Computed values

Within transition-state theory on ωB97M-V//r2SCAN+rVV10, the reaction Hf(NMe2)4 → HfC8H24N4(H)* (in which the surface's O-H bond parts, with what it took from the surface in brackets; Hf(NMe2)4 = tetrakis(dimethylamido)hafnium) at a full inhibitor layer of methanesulfonic acid (bound by MeSO3H + OH* → CH3SO3* + H2O; 4.2 per nm²) on amorphous HfO2 with 6.7×10¹⁴ OH/cm² (1.19 nm² periodic slab, gas held at 10 Pa) (remark: not checked against measurements; one patch of a glass that a learned potential made; other bonds change too; with estimated vibrations) is found to have a decadic logarithm of the rate coefficient in s⁻¹ for reaction out of the adsorbed state at 250 °C of -1.5.

The reaction N-H* + MoCp2H2 → N-MoH(C5H5)2* + H2 (MoCp2H2 = bis(cyclopentadienyl)dihydridomolybdenum) on amorphous Si3N4 with 4.3 NH2 and 4.3 NH per nm² (1.16 nm² cell, gas at 10 Pa) was studied in transition-state theory on HSE06-D3(BJ)//r2SCAN+rVV10 (remark: r2SCAN+rVV10 missed its lab check on sticking probabilities; its edge-sharing tetrahedra may be unusually reactive; one patch of a glass that a learned potential made; the slab has a lower form; with estimated vibrations), where its decadic logarithm of the rate coefficient in s⁻¹ for reaction out of the adsorbed state at 250 °C equals -14.0.

The reaction aniline → C6H6N* + H* (by C-H scission, with the H going to the surface's O) on (110) face of tungsten with a half monolayer of atomic oxygen adsorbed in threefold hollow positions (2×1 periodicity) (1.13 nm² periodic slab, gas held at 10 Pa) was studied in transition-state theory on rev-vdW-DF2//r2SCAN+rVV10 (remark: this method missed its lab check on sticking probabilities; with estimated vibrations), where its decadic logarithm of the rate coefficient in s⁻¹ for reaction out of the adsorbed state at 250 °C equals 2.4.

The reaction [C4H12NSi]* + Ru(PhEt)(Et-chd) → [C4H12NSi]Ru(PhEt)* + Et-chd (Ru(PhEt)(Et-chd) = (1-ethyl-1,4-cyclohexadiene)(ethylbenzene)ruthenium) at a full inhibitor layer of bis(dimethylamino)dimethylsilane (bound by SiMe2(NMe2)2 + H* → SiC4H12N* + C2H7N; 2.1 per nm²), less one molecule per cell, on amorphous SiO2 with 4.1 OH per nm² (1.45 nm² cell, gas at 10 Pa) was studied in transition-state theory on rev-vdW-DF2//r2SCAN+rVV10 (remark: not checked against measurements; a spectator ligand has slipped on or left its metal; from a constrained structure, not a true saddle; one patch of a glass that a learned potential made; the reference layer relaxed to a lower form; the slab has a lower form; the true top may be higher; with estimated vibrations), where its decadic logarithm of the rate coefficient in s⁻¹ for reaction out of the adsorbed state at 250 °C equals -22.3.